Within r²SCAN, Fe₂Rh (#164) is found to have a Re ε_r at 633 nm wavelength of -2.0 and an imaginary part of the dielectric function at 633 nm of 25.
V₃W₃Mo₂ (#71) was studied in r²SCAN, where its Re ε_r at 633 nm wavelength equals -2.1 and its imaginary part of the dielectric function at 633 nm equals 27.